Computed values

## wurtzite gallium nitride [P63mc, No. 186], Si dopant on a Ga site (SiGa), charge +1
PBEsol results
shortest Si–N distance around Si (×4): 1.79 Å
stretching force constant between silicon and each of its 4 nearest nitrogen atoms: 10.9 eV/Å²

## zincblende boron nitride, interstitial Si (Si_i), neutral
r2SCAN results
shortest Si–N distance around Si (×2): 1.73 Å
stretching force constant between silicon and each of its 2 nearest nitrogen atoms: 19.0 eV/Å²
distance between Si and its 3rd closest N neighbor: 1.78 Å
k_stretch(Si–N) for the 3rd nearest N: 13.7 eV/Å²
d(Si–N) for the 4th nearest N atom: 1.88 Å
spring constant along the line from silicon to the 4th closest nitrogen atom: 4.6 eV/Å²